DFT-r2SCAN predicts that Al35IrN36 (space group P3m1) has a ρ_calc of 3.61 g/cm3, a signed distance to the hull of all other phases (positive above) of 64 meV atom⁻¹ and a cohesive energy of the solid of 5.76 eV per atom.

DFT-r2SCAN predicts that Sc4SbS3 (space group R-3m) has a ρ_calc of 4.26 g/cm3, a signed distance to the hull of all other phases (positive above) of 55 meV atom⁻¹, a cohesive energy of the solid of 5.26 eV per atom and a DOS at the Fermi level of 0.49 per eV per atom.

DFT-r2SCAN gives hexagonal Sc2Ir12Ge7 (space group P-6, No. 174) a ρ_calc of 14.81 g/cm3, a signed distance to the hull of all other phases (positive above) of 71 meV atom⁻¹, a cohesive energy of the solid of 6.19 eV per atom and a DOS at the Fermi level of 0.27 per eV per atom.

DFT-r2SCAN predicts that Hf2AlN MAX phase has a ρ_calc of 10.57 g/cm3, a cohesive energy of the solid of 6.45 eV per atom and a DOS at the Fermi level of 0.319 per eV per atom.

DFT-PBEsol gives calcium ferrite-type strontium scandate a ρ_calc of 4.68 g/cm3 and a signed distance to the hull of all other phases (positive above) of -39 meV atom⁻¹. In the lab, it shows a density of 4.59 g/cm³.

B3LYP predicts that triclinic Ba7MnW8O32 (space group P1, No. 1) has a ρ_calc of 6.05 g/cm3 and a signed distance to the hull of all other phases (positive above) of 22 meV atom⁻¹.

r²SCAN+rVV10 gives rhombohedral Cs2Zr(BO3)2 (space group R-3m, No. 166) a ρ_calc of 4.66 g/cm3, a signed distance to the hull of all other phases (positive above) of -9 meV atom⁻¹ and a cohesive energy of the solid of 6.20 eV per atom.

r²SCAN+rVV10 predicts that orthorhombic MgCd3Te4 (space group Amm2, No. 38) has a ρ_calc of 5.28 g/cm3, a signed distance to the hull of all other phases (positive above) of 2 meV atom⁻¹ and a cohesive energy of the solid of 2.62 eV per atom.

vdW-DF-cx gives orthorhombic tin monosulfide (space group Pnma, No. 62) a ρ_calc of 5.29 g/cm3 and a signed distance to the hull of all other phases (positive above) of -116 meV atom⁻¹. When SnS (Pnma) is measured, the density is 5.2 g/cm³ (orthorhombic).

DFT-r2SCAN gives orthorhombic LaMnGe2 (space group Cmcm, No. 63) a ρ_calc of 6.63 g/cm3, a signed distance to the hull of all other phases (positive above) of 14 meV atom⁻¹, a cohesive energy of the solid of 4.41 eV per atom and a DOS at the Fermi level of 0.37 per eV per atom.

DFT-r2SCAN predicts that cubic TmPt7 (space group Fm-3m, No. 225) has a ρ_calc of 19.90 g/cm3, a signed distance to the hull of all other phases (positive above) of 20 meV atom⁻¹ and a DOS at the Fermi level of 1.09 per eV per atom.

DFT-r2SCAN predicts that monoclinic TiNb5C5 (space group C2/m, No. 12) has a ρ_calc of 7.26 g/cm3, a signed distance to the hull of all other phases (positive above) of 31 meV atom⁻¹, a cohesive energy of the solid of 7.53 eV per atom and a DOS at the Fermi level of 0.33 per eV per atom.

r²SCAN+rVV10 gives cubic K6CdBr8 (space group Fm-3m, No. 225) a ρ_calc of 3.02 g/cm3, a signed distance to the hull of all other phases (positive above) of 18 meV atom⁻¹ and a cohesive energy of the solid of 3.03 eV per atom.

DFT-r2SCAN predicts that HgCd4Te5 (space group R3m) has a ρ_calc of 6.06 g/cm3, a signed distance to the hull of all other phases (positive above) of 2 meV atom⁻¹ and a cohesive energy of the solid of 2.10 eV per atom.

r²SCAN+U gives orthorhombic Ba3Fe2TiO8 (space group Ama2, No. 40) a ρ_calc of 5.78 g/cm3 and a signed distance to the hull of all other phases (positive above) of 29 meV atom⁻¹.

DFT-r2SCAN gives trigonal Ti24Ga8C16O (space group P3m1, No. 156) (non-spin-polarized) a ρ_calc of 5.22 g/cm3, a cohesive energy of the solid of 6.27 eV per atom and a DOS at the Fermi level of 0.29 per eV per atom.

r²SCAN+rVV10 gives tetragonal LaPdGa6 (space group P4/mmm, No. 123) a ρ_calc of 7.36 g/cm3, a signed distance to the hull of all other phases (positive above) of -18 meV atom⁻¹, a cohesive energy of the solid of 3.95 eV per atom and a DOS at the Fermi level of 0.29 per eV per atom.

DFT-r2SCAN predicts that orthorhombic NbCo2B4 (space group Immm, No. 71) has a ρ_calc of 7.19 g/cm3, a signed distance to the hull of all other phases (positive above) of 10 meV atom⁻¹, a cohesive energy of the solid of 6.29 eV per atom and a DOS at the Fermi level of 0.24 per eV per atom.

r²SCANh predicts that tetragonal Pb16Ti15VO48 (space group I4/mmm, No. 139) has a ρ_calc of 8.32 g/cm3 and a signed distance to the hull of all other phases (positive above) of 34 meV atom⁻¹.

DFT-r2SCAN predicts that La2Pt3CuSi4 (space group P-4m2) has a ρ_calc of 9.55 g/cm3, a signed distance to the hull of all other phases (positive above) of -16 meV atom⁻¹, a cohesive energy of the solid of 5.81 eV per atom and a DOS at the Fermi level of 0.40 per eV per atom.

DFT-r2SCAN gives orthorhombic DyTcFe (space group Imma, No. 74) a ρ_calc of 10.03 g/cm3, a signed distance to the hull of all other phases (positive above) of 14 meV atom⁻¹ and a DOS at the Fermi level of 0.76 per eV per atom.

DFT-r2SCAN predicts that h-thulium manganite has a ρ_calc of 7.59 g/cm3 and a signed distance to the hull of all other phases (positive above) of -41 meV atom⁻¹.

DFT-r2SCAN gives KMgAs (space group P4/nmm) a ρ_calc of 2.85 g/cm3 and a signed distance to the hull of all other phases (positive above) of -122 meV atom⁻¹.

DFT-PBEsol gives monoclinic Ca3Ga2O6 (space group P21/c, No. 14) a ρ_calc of 3.58 g/cm3 and a signed distance to the hull of all other phases (positive above) of 62 meV atom⁻¹.